Calculated properties

[HSE06] ordered InGa0.5Al0.5S3(110) slab (C2/c), 8.3 Å thick film: ionization potential (IP) = 6.87 eV
[optB88-vdW] gray tin (Sn): average DOS within approximately ±0.4 eV of the Fermi level = 0.116 states/eV per atom
[r2SCAN] Ba3In2O5Cl2 (I4/mmm), Vac_{Cl} (q = 0) defect, 24-atom supercell: avg. 1NN radial relaxation around the defect (+ outward, − inward) = -0.015 Å, largest displacement magnitude among host-lattice atoms = 0.117 Å
[LDA] Ta2NbWC2(11-20) slab (P3m1), 9.3 Å thick film: work function Φ = 4.00 eV